Task: estimate the OFR2 result for TiPdAl in P63/mmc.
Answer: electronic density of states near the Fermi level (within about 0.2 eV) 0.736 states/eV per atom

Q: What does HSE06 give for ZrZnIn in P63/mmc?
A: The electronic density of states near the Fermi level (within about 0.2 eV) is 0.750 states/eV per atom.

Task: estimate the LDA result for Zr2AgZn in Pmm2.
Answer: electronic density of states near the Fermi level (within about 0.2 eV) 0.802 states/eV per atom and ⟨v_F⟩ 3.457 10⁵ m/s

Task: estimate the HSE06 result for Sr2IrRuFe2Si4 in C222.
Answer: electronic density of states near the Fermi level (within about 0.2 eV) 0.327 states/eV per atom and degree of spin polarisation around E_F 12.99 %

Task: estimate the LDA result for TaNb2Mn in Immm (on the lattice of HfNb2Mn).
Answer: electronic density of states near the Fermi level (within about 0.2 eV) 0.644 states/eV per atom and ⟨v_F⟩ 5.043 10⁵ m/s

Q: What does LDA give for BiIn2SbTe6 in Pm?
A: The electronic density of states near the Fermi level (within about 0.2 eV) is 0.153 states/eV per atom.

Task: estimate the r2SCAN result for AuIn2Sn2Sb in R-3m.
Answer: electronic density of states near the Fermi level (within about 0.2 eV) 0.383 states/eV per atom, direction-averaged Drude plasma frequency 7.395 eV, in-plane Drude plasma frequency 7.865 eV, Drude plasma frequency for light polarized along c 6.350 eV, direction-averaged resistivity scaling figure of merit (ρ_0λ) 10.42 10⁻¹⁶ Ω m² and bulk resistivity × MFP, basal plane 9.634 10⁻¹⁶ Ω m²

Task: estimate the r²SCAN+rVV10 result for Sc2CrAuC in P4/mmm (at 4 GPa).
Answer: electronic density of states near the Fermi level (within about 0.2 eV) 0.392 states/eV per atom and degree of spin polarisation around E_F 28.34 %

Q: What does r2SCAN give for Lu2PdAg in P4/mmm?
A: The electronic density of states near the Fermi level (within about 0.2 eV) is 0.628 states/eV per atom and the ⟨v_F⟩ is 6.204 10⁵ m/s.

Task: estimate the SG4 result for In2Sn in C2/m (remark: doubtful).
Answer: electronic density of states near the Fermi level (within about 0.2 eV) 0.447 states/eV per atom

Q: What does r²SCAN+rVV10 give for Ti2InC MAX phase (+3.6% (10-10) biaxial strain)?
A: The electronic density of states near the Fermi level (within about 0.2 eV) is 0.315 states/eV per atom.

Q: What does PBEsol give for Y3AlO in Pm-3m?
A: The electronic density of states near the Fermi level (within about 0.2 eV) is 0.553 states/eV per atom, the Voigt–Reuss–Hill shear modulus is 56.15 GPa, the Young's modulus (Voigt–Reuss–Hill average) is 139.8 GPa, the elastic stiffness constant C11 is 169.7 GPa, the elastic stiffness constant C12 is 52.37 GPa and the elastic stiffness constant C44 is 54.53 GPa.

Task: estimate the PBEsol result for V3Mo in Fm-3m.
Answer: electronic density of states near the Fermi level (within about 0.2 eV) 1.402 states/eV per atom and ⟨v_F⟩ 4.258 10⁵ m/s

Q: What does r2SCAN give for TiAgZnGa in P4mm?
A: The electronic density of states near the Fermi level (within about 0.2 eV) is 0.399 states/eV per atom, the ⟨v_F⟩ is 5.096 10⁵ m/s, the direction-averaged Drude plasma frequency is 4.504 eV, the in-plane Drude plasma frequency is 4.448 eV, the Drude plasma frequency for light polarized along c is 4.613 eV and the direction-averaged resistivity scaling figure of merit (ρ_0λ) is 14.32 10⁻¹⁶ Ω m².

Task: estimate the LDA result for CaNb2Ir2 in I4/mmm.
Answer: electronic density of states near the Fermi level (within about 0.2 eV) 0.539 states/eV per atom

Task: estimate the PBEsol result for A15 V3Ga in Pm-3n ((001) plane strained biaxially by +3%, remaining dimensions unchanged).
Answer: electronic density of states near the Fermi level (within about 0.2 eV) 1.784 states/eV per atom, E(ε) − E(0) 25.51 meV/atom and half-trace of the in-plane stress tensor (compression negative) 9.779 GPa

Q: What does vdW-DF give for Cu2GeS3 in Imm2?
A: The electronic density of states near the Fermi level (within about 0.2 eV) is 0.071 states/eV per atom.

Task: estimate the r²SCAN+rVV10 result for Ba2CuO2F2 in I4/mmm.
Answer: electronic density of states near the Fermi level (within about 0.2 eV) 0.104 states/eV per atom

Task: estimate the r²SCAN+rVV10 result for CuAg8 in I4/mmm (remark: doubtful).
Answer: electronic density of states near the Fermi level (within about 0.2 eV) 0.240 states/eV per atom

Task: estimate the PBEsol result for W2AuPd3 in Pmm2.
Answer: electronic density of states near the Fermi level (within about 0.2 eV) 0.515 states/eV per atom

Task: estimate the TM result for cubic perovskite SrFeO3 in Pm-3m.
Answer: electronic density of states near the Fermi level (within about 0.2 eV) 0.223 states/eV per atom, degree of spin polarisation around E_F -27.93 % and maximum local spin moment 2.889 Bohr magnetons
Measurements on it find an ordered moment of 2.7 μB (cubic perovskite, for Fe, 77 K, stoichiometric, helical order).

Q: What does HSE06 give for Ga3AlAs2N2 in Cmm2?
A: The electronic density of states near the Fermi level (within about 0.2 eV) is 0.052 states/eV per atom.

Q: What does AM05+SOC give for VCu in Pm-3m (using the VRu cell parameters)?
A: The electronic density of states near the Fermi level (within about 0.2 eV) is 1.155 states/eV per atom.

Task: estimate the optB86b-vdW result for Ir3PtAl4 in Pmmm.
Answer: electronic density of states near the Fermi level (within about 0.2 eV) 0.216 states/eV per atom